Computed values

formula; symmetry; method; E_f [eV/atom]
NbTa6W2; Immm; MACE-MPA-0 (machine-learned potential); -0.1